{"formula": "rhombohedral MgTcF₆", "sg": "R-3, rhombohedral", "xc": "PET-MAD-S 1.6 (machine-learned potential)", "remark": "without LO-TO splitting", "maximum zone-center phonon frequency (no LO-TO splitting) [cm⁻¹]": 632}
{"formula": "tetragonal CoNi₂Ga₃", "sg": "P4/mmm, tetragonal", "xc": "SevenNet-0 (machine-learned potential)", "remark": "without LO-TO splitting", "maximum zone-center phonon frequency (no LO-TO splitting) [cm⁻¹]": 220}
{"formula": "orthorhombic ZnSiO₃", "sg": "Ibam, orthorhombic", "case": "-1% uniaxial deformation along [001]", "xc": "PBEsol", "remark": "without LO-TO splitting", "maximum zone-center phonon frequency (no LO-TO splitting) [cm⁻¹]": 1116}
{"formula": "In2MoO6", "sg": "I-42m", "xc": "PET-OMAD-S (machine-learned potential)", "remark": "without LO-TO splitting", "maximum zone-center phonon frequency (no LO-TO splitting) [cm⁻¹]": 940}
{"formula": "orthorhombic Sr₂AuSn", "sg": "Amm2, orthorhombic", "xc": "HSE06", "remark": "without LO-TO splitting", "maximum zone-center phonon frequency (no LO-TO splitting) [cm⁻¹]": 145}
{"formula": "rhombohedral Hg₃Be₄S₃Te₄", "sg": "R3m, rhombohedral", "xc": "PET-OMat-S (machine-learned potential)", "remark": "without LO-TO splitting", "maximum zone-center phonon frequency (no LO-TO splitting) [cm⁻¹]": 588}
{"formula": "orthorhombic Cu₂SiSe₃", "sg": "Cmc2₁, orthorhombic", "xc": "PET-OMAD-S (machine-learned potential)", "remark": "without LO-TO splitting", "maximum zone-center phonon frequency (no LO-TO splitting) [cm⁻¹]": 417}
{"formula": "tetragonal UIr₂Ge₂", "sg": "I4/mmm, tetragonal", "case": "+3% (001) biaxial strain, out-of-plane dimension fixed", "xc": "CHGNet 0.3.0 (machine-learned potential)", "remark": "not the ground state; without LO-TO splitting", "maximum zone-center phonon frequency (no LO-TO splitting) [cm⁻¹]": 200}